Calculated properties

Formula, Space group, Case, Method, Remark, Result
Mg2As2O7, P-1, -, GGA-PBEsol, doubtful, hole effective mass mh* harmonically averaged over directions 4.106 m0
scheelite-type yttrium orthovanadate, -, +2.4% biaxial strain in the (100) plane, OFR2, -, hole effective mass mh* harmonically averaged over directions 2.256 m0
C₁₁H₇N, P2₁, -, r2SCAN+D4, doubtful: the cell isn't fully relaxed, hole effective mass mh* harmonically averaged over directions 2.870 m0
ruthenocene (C₁₀H₁₀Ru), -, +3% shear strain between [100] and [001], r2SCAN+D3(BJ), -, hole effective mass mh* harmonically averaged over directions 4.949 m0; strain energy Es 0.212 meV/atom; shear stress 0.246 GPa
Mg2Mn2S3Te, R3m, -, r²SCAN, -, hole effective mass mh* harmonically averaged over directions 0.467 m0; largest local magnetic moment (spin contribution) 4.470 μ_B
GaCd₂LiTe₄, I4̄2m, -, GGA-PBEsol, doubtful, hole effective mass mh* harmonically averaged over directions 0.263 m0
C₁₄H₁₄Br₂N₂OZn, P1̄, -, r2SCAN+D3(BJ), doubtful: the cell isn't fully relaxed, hole effective mass mh* harmonically averaged over directions 2.339 m0
C₆H₆BrN, P2₁/m, at 3 GPa, r2SCAN+rVV10, doubtful, hole effective mass mh* harmonically averaged over directions 3.054 m0
As₄Se₂S₃, C2/c, -3.6% uniaxial strain along [100], r2SCAN+D3(BJ), -, hole effective mass mh* harmonically averaged over directions 0.384 m0; median of the energy distribution of optical transitions 3.943 eV; strain energy Es 7.185 meV/atom; uniaxial stress σ (positive in tension) -2.565 GPa
Sr₃AsClBr₂, P4/mmm, -1% biaxial strain in the (001) plane, LAK, -, hole effective mass mh* harmonically averaged over directions 0.444 m0; strain energy Es 2.407 meV/atom; average in-plane stress (tensile positive) -1.004 GPa
HfBi₂SnO₆, R3, -, GGA-PBEsol, -, hole effective mass mh* harmonically averaged over directions 0.719 m0; modulus of rigidity (Hill average) 17.76 GPa; E_VRH 49.44 GPa; single-crystal elastic constant C11 166.0 GPa; single-crystal elastic constant C12 142.9 GPa
PNO2F6, C2/m, at 2 GPa, rev-vdW-DF2, doubtful, hole effective mass mh* harmonically averaged over directions 7.177 m0
Be₂SrNa₂F₈, R3̄m, -, GGA-PBEsol, doubtful, hole effective mass mh* harmonically averaged over directions 4.392 m0
C₈H₁₈N₂O₄, C2/m, -, r2SCAN+D3(BJ)-ATM, doubtful, hole effective mass mh* harmonically averaged over directions 3.848 m0
NaZn2AlSe4, P1, -, GGA-PBEsol, -, hole effective mass mh* harmonically averaged over directions 0.534 m0; relative energy E_rel (reference: I4̄2m ordering) 23.14 meV/atom
HfSn2SSe5, P3m1, -1.5% uniaxial strain along [1-100], vdW-DF, -, hole effective mass mh* harmonically averaged over directions 0.518 m0
RaSb₂O₆, P3̄1m, -, r²SCAN, doubtful, hole effective mass mh* harmonically averaged over directions 1.940 m0
Ga₂SeS, P2/m, -1% uniaxial strain along [010], AK13, -, hole effective mass mh* harmonically averaged over directions 0.805 m0
LiNbO3-type zinc metagermanate, R3c, at 4.5 GPa, r²SCAN, -, hole effective mass mh* harmonically averaged over directions 2.449 m0
SnCa₃F₂, Cmcm, at 1.5 GPa, GGA-PBEsol, doubtful, hole effective mass mh* harmonically averaged over directions 0.963 m0
Al₈P₇As, Fmm2, -, GGA-PBEsol, -, hole effective mass mh* harmonically averaged over directions 0.331 m0
SnGe5N8, F-43m, on the lattice of SnSi5N8, r²SCAN, -, hole effective mass mh* harmonically averaged over directions 0.891 m0; modulus of rigidity (Hill average) 174.3 GPa; E_VRH 460.6 GPa; single-crystal elastic constant C11 566.2 GPa; single-crystal elastic constant C12 362.0 GPa
hexagonal potassium bismuthide, P6₃/mmc, at 4 GPa, GGA-PBEsol, doubtful, hole effective mass mh* harmonically averaged over directions 1.068 m0
alpha-bismuth oxide, -, "+2% uniaxial strain along [100], other dimensions held", r²SCAN, -, hole effective mass mh* harmonically averaged over directions 1.203 m0; strain energy Es 1.832 meV/atom; uniaxial stress σ (positive in tension) 2.122 GPa